Simulation summary

[hybrid DFT (HSE06)] TlHg2MoF6 (Immm): calculated smallest valence-to-conduction band separation at the same k-point = 1.74 eV